Simulation summary

When the reaction MoF5* → MoF4* + F* on Mo(110) precovered with 3.6 C2H5 per nm² (1.12 nm² cell) is calculated with harmonic transition-state theory on RPBE//rev-vdW-DF2 (remark: it may split as it lands; may be too fast, as any rise to the separated fragments isn't counted), the log10(k_f/s⁻¹) at 200 °C is 8.1, the log10(k_f/s⁻¹) at 300 °C is 8.9 and the log10(k_f/s⁻¹) at 400 °C is 9.5.

When ligand dissociation Rh(CH₃C(O)CHC(CH₂)O)(CO)₂* → Rh(CO)₂* + CH₃C(O)CHC(CH₂)O* on the (100) facet of Rh is calculated with harmonic transition-state theory on r2SCAN+rVV10//rev-vdW-DF2 (remark: the same calculation in rev-vdW-DF2 missed its lab check on barriers), the log10(k_f/s⁻¹) at 200 °C is 8.5, the log10(k_f/s⁻¹) at 300 °C is 9.3, the log10(k_f/s⁻¹) at 400 °C is 9.9 and the log10 of the reverse rate constant in s⁻¹ at 300 °C, per site at unit coverages is 8.4.

When the reaction Ru(C2H5)Cp(CO)2* → Ru(C2H5)(CO)2* + (Cp)* on Ru(0001) precovered with 7.5 NH per nm² (1.59 nm² cell) is calculated with harmonic transition-state theory on rev-vdW-DF2 (remark: this method missed its lab check on clean surfaces' barriers; the layer has a lower arrangement that the search missed; may be too fast, as any rise to the separated fragments isn't counted), the log10(k_f/s⁻¹) at 200 °C is -4.1, the log10(k_f/s⁻¹) at 300 °C is -0.7 and the log10(k_f/s⁻¹) at 400 °C is 1.7.

We ran harmonic transition-state theory on RPBE//rev-vdW-DF2 on HI(a) → H(a) + I(a) on the (111) face of iridium precovered with iodine at 5.8 atoms/nm² (1.03 nm² cell) and found that its log10(k_f/s⁻¹) at 200 °C is 10.6, its log10(k_f/s⁻¹) at 300 °C is 11.0, its log10(k_f/s⁻¹) at 400 °C is 11.4 and its log10 of the reverse rate constant in s⁻¹ at 300 °C, per site at unit coverages is 6.4.

We ran harmonic transition-state theory on r2SCAN+rVV10//rev-vdW-DF2 on the elementary step NiHCl(ads) + H(ads) → NiCl(ads) + H₂(ads) on the Al-terminated (100) surface of NiAl (remark: the same calculation in rev-vdW-DF2 missed its lab check on barriers; no saddle was found on the path) and found that its log10 of the forward rate constant in site⁻¹ s⁻¹ at 200 °C and unit coverages is 0.5, its log10 of the forward rate constant in site⁻¹ s⁻¹ at 300 °C and unit coverages is 3.5, its log10 of the forward rate constant in site⁻¹ s⁻¹ at 400 °C and unit coverages is 5.5 and its log10 of the reverse rate constant in s⁻¹ at 300 °C, per site at unit coverages is 12.2.